{"formula": "monoclinic La2PdZn", "sg": "P21/m", "case": "V_Pd^{0} center, 32-site supercell", "xc": "HSE06", "density of states within about 0.4 eV of the Fermi level [states/eV per atom]": 0.794}
{"formula": "Cs2CuNiAs2", "sg": "P1", "xc": "r2SCAN", "volume [Å³/atom]": 30.8}
{"formula": "monoclinic PtCuAl4(100) slab", "sg": "C2/m", "case": "20.2-Å-thick slab", "xc": "r2SCAN", "work function [eV]": 4.23}
{"formula": "monoclinic Ag5Sn", "sg": "C2/m", "xc": "r2SCAN", "remark": "doubtful: two programs disagree under PBEsol", "refractive index at 193 nm": 1.061}
{"formula": "orthorhombic Ga5PAs3Sb(010) slab", "sg": "Imm2", "case": "4.0-Å-thick slab", "xc": "r2SCAN+D3(BJ)", "electron affinity [eV]": 3.74}
{"formula": "monoclinic Co6PtNi2Al3", "sg": "C2/m", "xc": "r2SCAN", "density of states within about 0.4 eV of the Fermi level [states/eV per atom]": 0.798, "spin polarisation near the Fermi level [%]": -60.08, "largest spin moment on one atom [μB]": 1.897}
{"formula": "PdIn", "case": "(001) film, ~10 Å thick", "xc": "PBEsol", "density of states within about 0.2 eV of the Fermi level [states/eV per atom]": 0.345}
{"formula": "WRu2Zn", "sg": "Fm-3m", "case": "(110) surface, 4.3 Å film", "xc": "r2SCAN", "work function [eV]": 4.89}
{"formula": "Sc4IrCu2In", "sg": "R-3m", "case": "(11-20) surface, 9.3 Å film", "xc": "PBEsol", "work function [eV]": 3.63}
{"formula": "tetragonal BaNiRuGe2", "sg": "I-4m2", "xc": "SevenNet-l3i5 (machine-learned potential)", "remark": "doubtful: it relaxed to a cell whose proportions differ from the given one's by over 8%", "lowest optical phonon at the zone centre (negative if imaginary) [cm⁻¹]": 75.80}
{"formula": "orthorhombic Ca2VO4(010) slab", "sg": "Pbam", "case": "4.6-Å-thick slab", "xc": "r2SCAN+D3(BJ)-ATM", "electron affinity [eV]": 1.49}
{"formula": "orthorhombic TiAl(010) slab", "sg": "Pmma", "case": "13.5-Å-thick slab", "xc": "HSE06", "density of states within about 0.2 eV of the Fermi level [states/eV per atom]": 0.555}